Computed values

With r²SCAN, we obtain for MnCoCuGe2 (space group Pmma) a formation energy of -0.09 eV/atom.
With r²SCAN, we obtain for KSrPd3Au (space group R3m) a formation energy of -0.49 eV/atom.
Calculations on Ga1 In1 Se3 (space group P6₁) with r²SCAN yield a formation energy of -0.71 eV/atom.
With r2SCAN+rVV10, we obtain for Ba5 H2 I4 O2 (space group P-4) a formation energy of -1.98 eV/atom.
Calculations on Be1 P2 (space group I4₁/amd) with HSE06 yield a formation energy of -0.35 eV/atom.
With r2SCAN+rVV10, we obtain for Sb1 Te1 (space group P-3m1) a formation energy of -0.11 eV/atom.
Calculations on Ba1 Hg1 O2 (space group P6₃/mmc) with HSE06 yield a formation energy of -1.64 eV/atom.
With r²SCAN, we obtain for O4 Pa1 Sb1 (space group Cm) a formation energy of -2.74 eV/atom.